Calculated properties

TiNbO4 [P21]; GGA-PBE; density 5.402 g/cm³; mean distance to the nearest neighbour 2.009 Å; lattice constant a 4.979 Å; lattice constant b 4.979 Å; lattice constant c 5.186 Å; β of the conventional cell 101.7 °
Fe$_{5}$Pt$_{3}$ [Im$\bar{3}$m]; GGA-PBE; density 12.99 g/cm³; mean distance to the nearest neighbour 2.618 Å; lattice constant a 6.046 Å; mean distance from the Pt site to its 8 nearest neighbours 2.618 Å
C$_{3}$MoSi$_{3}$W$_{2}$ [I4mm]; r²SCAN; density 9.383 g/cm³; mean distance to the nearest neighbour 2.002 Å; lattice constant a 3.087 Å; lattice constant c 21.69 Å; mean distance from the C site to its 10 nearest neighbours 2.535 Å
AlIn$_{2}$P$_{3}$ [P$\bar{3}$m1]; GGA-PBEsol; density 5.131 g/cm³; mean distance to the nearest neighbour 2.626 Å; lattice constant a 3.764 Å; lattice constant c 9.218 Å; mean distance from the P site to its 6 nearest neighbours 2.664 Å
Bh CoPt; GGA-PBEsol; density 16.11 g/cm³; mean distance to the nearest neighbour 2.612 Å; lattice constant a 2.680 Å; lattice constant c 4.209 Å; mean distance from the Pt site to its 12 nearest neighbours 2.646 Å; vs experiment: CoPt (P4/mmm): density 15.5 g/cm³
NbS$_{8}$Sn$_{3}$ [P$\bar{6}$m2]; PBE+D3(BJ); density 4.672 g/cm³; mean distance to the nearest neighbour 2.579 Å; lattice constant a 3.518 Å; lattice constant c 23.40 Å; mean distance from the Sn site to its 6 nearest neighbours 2.600 Å
HfO$_{6}$Si$_{2}$ [C222]; GGA-PBEsol; density 3.598 g/cm³; mean distance to the nearest neighbour 1.657 Å; lattice constant a 5.188 Å; lattice constant b 9.832 Å; lattice constant c 5.983 Å; mean distance from the Hf site to its 4 nearest neighbours 1.928 Å
B$_{5}$InN$_{3}$P$_{3}$ [P3m1]; rev-vdW-DF2; density 3.586 g/cm³; mean distance to the nearest neighbour 1.796 Å; lattice constant a 3.021 Å; lattice constant c 17.80 Å; mean distance from the In site to its 3 nearest neighbours 2.160 Å
Ir2Cu [P4/mmm]; GGA-PBEsol; density 16.55 g/cm³; mean distance to the nearest neighbour 2.450 Å; lattice constant a 3.849 Å; lattice constant c 3.034 Å; mean distance from the Ir site to its 4 nearest neighbours 2.450 Å
B2 BrCs, (110) biaxial strain, ε = -2.4%; GGA-PBEsol; density 4.764 g/cm³; mean distance to the nearest neighbour 3.590 Å; shortest distance from Br to its first shell of neighbours 3.590 Å; longest distance from Br to its first shell of neighbours 3.690 Å; strain normal to the (110) plane 1.659 %; vs experiment: unstrained BrCs (Pm-3m): density 4.43 g/cm³ (initial density of shock specimen)
Cr$_{3}$Hf$_{4}$N$_{7}$ [C2/m]; GGA-PBEsol; density 11.12 g/cm³; mean distance to the nearest neighbour 2.120 Å; lattice constant a 9.616 Å; lattice constant b 4.389 Å; lattice constant c 6.925 Å; β of the conventional cell 98.44 °
SiTa [Pnma]; r²SCAN; density 11.43 g/cm³; mean distance to the nearest neighbour 2.496 Å; lattice constant a 6.408 Å; lattice constant b 3.825 Å; lattice constant c 4.954 Å; mean distance from the Ta site to its 7 nearest neighbours 2.638 Å